DFT results

MgMoN2 in P63/mmc by DFT-HSE06 -> net magnetic moment μ 0.00 μ_B/atom